Calculated properties

reaction Co(iPr-amd)2(g) + 2 SiH2Cl2(g) → CoSi2(s) + 2 CH3CH(CH3)NCCH2(g) + 2 CH3CN(g) + C2H4(g) + 3 H2(g) + 4 HCl(g), iPr-amd: N,N'-diisopropylacetamidinate by ωB97M-V with measured sublimation enthalpies and rev-vdW-DF2's formation energy of the solid (remark: this method missed its lab check) → Δ_rH(298 K) 7.47 eV
WBr5(g) + 5/3 Al(CH3)3(g) = W(s) + 5/3 AlBr3(g) + 5/2 C2H6(g) by ωB97M(2) with measured sublimation enthalpies (remark: the same calculation in ωB97M-V missed its lab check) → Δ_rH(298 K) -5.78 eV
reaction MoBr4(g) + Si3H8(g) → MoSi2(s) + SiBr4(g) + 4 H2(g) by ωB97M(2) with measured sublimation enthalpies and rev-vdW-DF2's formation energy of the solid (remark: the same calculation in ωB97M-V missed its lab check) → Δ_rH(298 K) -4.98 eV
Pt(CH3)2(CO)2(g) + O2(g) → Pt(s) + 4 CO(g) + 3 H2(g) by ωB97M(2) with measured sublimation enthalpies (remark: the same calculation in ωB97M-V missed its lab check) → Δ_rH(298 K) -1.88 eV